Simulation summary

amorphous InGaZnO₄ generated with a cooling rate of 3 K/ps, Zn atom (bonded to 5 O; 3.84 Å from the defect) at an O vacancy holding one H (charge -1; as H on metal; the missing O was bonded to 1 In, 1 Ga and 1 Zn; nearest metals Ga at 1.6 Å, In at 1.9 Å, Zn at 1.9 Å, Ga at 3.2 Å and In at 3.5 Å) by r²SCAN (remark: not checked against measurements; a learned potential made the glass; metals trap two of the electrons, and in HSE06 such forms are almost never as stable as charge +1; includes a lasting rearrangement of the glass; without the cell's charged background, about 0.2 eV higher per unit of positive charge; with the core hole its sign may differ) -> initial-state Zn 1s core-level binding energy shift relative to the Zn average in the defect-free film 0.13 eV, initial-state contribution to the Zn 1s binding energy shift, referenced to the same atom with no defect present -0.04 eV
Cu substituting for Al at the coincidence interface of Al₃Sc(111) with two sheets of graphene, one solute atom per 0.87 nm², matched at 3:16 surface cells, rotated by 30°, graphene strained by 1.8% and 1.8% by r2SCAN+rVV10 (remark: the same calculation in r2SCAN missed its lab check; an idealized interface, with no sites tried inside the graphene) -> ΔW_sep per solute atom (Rice-Wang), solute on the Al₃Sc fracture surface, negative for embrittlement 0.03 eV, W_sep(segregated) − W_sep(clean) per unit area, solute on the Al₃Sc fracture surface 0.01 J/m^2
amorphous Ga-Zn mixed oxide with a molar Ga-to-Zn ratio of 5:1, Ga atom (bonded to 5 O at 1.91 to 2.07 Å), defect-free, quenched sample 6 by LAK on r2SCAN geometries (remark: such values missed their lab check; a learned potential made the glass; the sign means little, as η is near 1) -> NQCC C_Q for Ga-71 -13.9 MHz
F/Si(111), coverage 2.6 F nm⁻², adsorbed on the clean 2×2 adatom/rest-atom reconstruction, reaction F(g) → F(surface), 1.53 nm² cell by rev-vdW-DF2//r2SCAN+rVV10 (remark: r2SCAN+rVV10 missed its lab check on metals; a rebuilt layer, which a real surface needn't reach) -> mean energy of reaction for building up this coverage from zero -5.81 eV
bare a-HfO₂, Hf atom (in Cl3Hf; bonded to 3 Cl, and to 2 O of the surface) of reacted HfCl4 (split into Cl3Hf (on Hf and O) and Cl (on Hf)), coverage 0.84 per nm² by HSE06 ΔSCF on r2SCAN+rVV10 geometries (remark: its lab check passed, but had no case like this; one small patch, and a learned potential made the glass; its calibration, in a metal, may not carry over; other products may be lower; less sure for a transition metal in a compound) -> Hf 4f7/2 BE (vs. E_vac of the adsorbate-free surface, one-point calibration to experiment) 22.35 eV
gaseous Sc(SMe)3, name: tris(methanethiolato)scandium by r2SCAN-D4//ωB97X-D3(BJ) (remark: not checked against measurements) -> vertical ionization energy 8.20 eV, ionization energy (adiabatic, cation rearranged) 7.81 eV, vertical electron affinity 0.79 eV, AEA 1.12 eV, vertical detachment energy of the anion 1.21 eV
Ru1 Ti1 [Pm3̄m, No. 221], interstitial nitrogen, under 1 bar of N2, if no compound forms by r²SCAN (remark: not checked against measurements; beyond the dilute limit, so only a formal value) -> log₁₀ solubility of N (N/host atomic ratio) at 100 °C -1.5
ZrB2 [P6/mmm], Ag migration by the vacancy mechanism, on Zr's site, paired with a vacancy of Zr, rich limits set by the pure elements or spontaneous vacancies, ignoring other compounds by PBEsol on r2SCAN geometries (remark: the same calculation in r2SCAN missed its lab check; may not be converged with the cell's size; diffusion in real samples may be far faster) -> activation energy for diffusion including vacancy formation in the zirconium-rich limit 10.47 eV, activation energy for diffusion including vacancy formation in the boron-rich limit 7.23 eV
amorphous In-Zn mixed oxide with a molar In-to-Zn ratio of 1:2, O atom (bonded to 2 In and 2 Zn; 3.28 Å from the defect) at an O vacancy (charge 0; the missing O was bonded to 2 In and 1 Zn; nearest metals In at 1.6 Å, Zn at 1.6 Å, In at 2.1 Å, Zn at 2.9 Å and Zn at 3.2 Å) by HSE06 on r2SCAN geometries (remark: such values missed their lab check; a learned potential made the glass) -> C_Q (e²qQ/h) of ¹⁷O -3.47 MHz
Al3 In1 P4 [P4̄3m, No. 215], rhenium-on-indium substitution, an ordered alloy by HSE06 -> zero-phonon transition energy for electron capture by the q = +1 defect 1.53 eV, Franck–Condon relaxation energy on electron trapping by the +1 charge state 0.12 eV, emission maximum assuming radiative electron capture by a center of charge +1 1.42 eV, 300 K emission peak width (FWHM) for capture of a CBM electron by the +1 charge state 0.18 eV
vanadium nitride [P6̄m2, No. 187], vacancy-mediated migration of lithium, on V's site, paired with a vacancy of V by optB86b-vdW on r2SCAN geometries (remark: not checked against measurements; a structure wasn't relaxed in its final electronic state) -> E_b(solute–vacancy), with E_b > 0 for attraction 0.42 eV
reaction Sc(N(CH3)2)3* → Sc(CH3NCH2)(N(CH3)2)2* + H* on Al/Sc-terminated Al3Sc(111) precovered with 15.3 Al per nm², 2.03 nm² cell by optB88-vdW//rev-vdW-DF2 (remark: the same calculation in rev-vdW-DF2 missed its lab check on clean surfaces' barriers; the surface itself rearranges; an adsorbed state may be short-lived; the barrier may be far too high, as the path may not begin at the reactant's lowest pose; only an estimate, as no saddle converged) -> E_a from the adsorbed reactant 1.32 eV
clean MgO(100), ordered monolayer of the amine C8H19N (R-NH2 → RNH2*, R = octyl), 4.55 molecules per nm², 2 per cell by BEEF-vdW on rev-vdW-DF2 geometries (remark: this kind of calculation missed its lab check; such changes were mostly too negative) -> change in work function after coating, taken as the vacuum-level step with band bending neglected -1.52 eV
TiO₂(101) (anatase, clean surface), surface Ti atom (bonded to 3 O, and to N of the adsorbate; 0.9 Å above the adsorbate-free surface's top heavy atom) beside the adsorbed product of the step Hf(NMe2)3* → Hf(NMe2)2* + NMe2* (earlier: Hf(NMe2)4 dissociates at its bond to NMe2), coverage 0.86 per nm² by PBEsol ΔSCF on r2SCAN+rVV10 geometries (remark: its lab check passed, but had no case like this; its calibration, in a metal, may not carry over; the product may have lower forms; less sure, as electrons probably drifted into a level that the hole pulls down; less sure for a transition metal in a compound) -> Ti 2p3/2 BE (vs. E_vac of the adsorbate-free surface, one-point calibration to experiment) 461.92 eV
bare ruthenium (0001) substrate, band of the rock of CH2 bonded to N and Ru (mixed with the twist of CH2 bonded to N and Ru; one mode per cell) at the reacting site after the step NMe2* → MeN=CH2* + H* (earlier: NMe2 is adsorbed alone), 1.0 nm² cell by r2SCAN+rVV10 (remark: the product may have lower forms) -> participation of the named motion in the band 65 %
Si–N bond cleavage in Si(NH₂)₂(OH)-NH₂ (a silicon nitride cluster model) by OH⁻ with N(CH₃)₄⁺ in aqueous solution, 3 further explicit waters, etchant at 1 mol/L, its parts already together, associative path by ωB97M-V/SMD//B3LYP-D4 (remark: this method missed its lab check) -> ΔE_elec of the product complex vs. separated reactants -111.0 kJ/mol
initially bare tetragonal SrTiO3(001), TiO2-ended, after adsorbing 7.4 HF per nm², 1.21 nm² cell by rev-vdW-DF2//r2SCAN+rVV10 (remark: a rebuilt layer, which a real surface needn't reach) -> E_vac(modified) − E_vac(unmodified), each relative to the potential deep in the slab -0.06 eV
Al₂O₃/4H-SiC(0001) interface with one nearby Si atom replaced by C, 0.6 Å into the 4H-SiC from interface 2, the C face, (000-1), of 4H-SiC against Al2O3, at a site bonded to 4 C by HISS (remark: one site in one model; a metastable level in HSE06; includes a wider rearrangement of the stack; the same calculation in HSE06 missed its lab check) -> (+2/-1) charge transition level above the VBM of 4H-SiC 1.92 eV, (+1/0) charge transition level above the VBM of 4H-SiC 2.09 eV, (0/-1) charge transition level above the VBM of 4H-SiC 1.89 eV
Nb-doped MgZnO₂ (Pmc2₁) with 3.12% of the Mg sites replaced by Nb (6.6×10²⁰ cm⁻³), ordered alloy, periodic array of neutral dopants, at the undoped r2SCAN lattice, no spin-orbit coupling by r²SCAN (remark: not checked against measurements) -> ΔE on doping, lowest split VBM level (majority spin) -0.050 eV, spectral weight (SW) of the lowest-energy majority-spin level arising from VBM splitting 27 %, shift due to doping of the second-lowest majority-spin level arising from the splitting of the valence band maximum (VBM) 0.010 eV, majority-spin spectral weight of the second-lowest VBM sublevel 62 %
monoclinic zirconia [P2₁/c, No. 14], defect pair of a silicon-on-zirconium substitution and a nitrogen-on-oxygen substitution, charge +2, spin 1/2, on the O site with 3 Zr at a mean 2.09 Å, about C1 symmetry by PBEsol on HSE06 geometries -> total nitrogen spin population 0.67 electrons, total oxygen spin population 0.31 electrons, total silicon spin population 0.00 electrons, total zirconium spin population 0.02 electrons
2H-WSe2 (P63/mmc) with Sn on 4.17% of the W sites (6.7×10²⁰ cm⁻³), bulk layered crystal, periodic array of neutral dopants, at the undoped r2SCAN+rVV10 lattice, site symmetry -6m2, no spin-orbit coupling by LAK on r2SCAN+rVV10 geometries (remark: not checked against measurements; another form is close in energy, and other methods may prefer it) -> doping-induced shift of the lowest level of the split conduction band edge (minority spin) -0.094 eV, spectral weight (SW) of the lowest-energy minority-spin level arising from CBM splitting 29 %, doping-induced shift of the second-lowest level of the split conduction band edge (minority spin) 0.037 eV, minority-spin spectral weight carried by the second-lowest level arising from the splitting of the conduction band minimum (CBM) 34 %, third-lowest conduction band edge sublevel shift on doping (minority spin) 0.288 eV, spectral weight of the third-lowest component of the split conduction band edge, spin minority 15 %
hydroxylated α-Al₂O₃(0001) (15.3 bridging OH/nm²), band of the bend of OH bonded to two Al (mixed with the Al-O stretch of OH bonded to two Al; the 3rd highest in wavenumber of 3 such; one mode per cell) at the reacting site after the step Ru(chd)(CO)3 → Ru(chd)(CO)2* + CO (chd = 1,3-cyclohexadiene), 1.4 nm² cell by rev-vdW-DF2 (remark: not checked against measurements; the product may have lower forms; less sure, as it couples to atoms that were held) -> per-cell infrared absorption intensity for light polarized normal to the surface 5.5 km/mol
diamond(100)(2×1) with a single H on every dimer atom, etch step (*C)2(*CH)CH + CF3(g) → (*C)2(*CH)C• + CHF3(g) (CF3• taking H), 1.01 nm² cell by r2SCAN+rVV10 (remark: this method missed its lab check on barriers; semilocal DFT tends to lower or remove radicals' barriers) -> forward barrier from the adsorbed state 0.24 eV, TS energy relative to isolated reactants 0.05 eV, E_a,rev (from adsorbed products) 0.42 eV, overall E_a (max. rise from any state to a later one, incl. desorption) 0.31 eV
gas-phase abstraction Co(EtCp)2 + OH → Co(cyclo[C(CHCH3)CHCHCHCH])(EtCp) + H2O by ωB97M-V//ωB97X-D3(BJ) (remark: this method missed its lab check on activation energies) -> Δ‡H at 298 K (triplet PES, referenced to separated reactants) -32.0 kJ/mol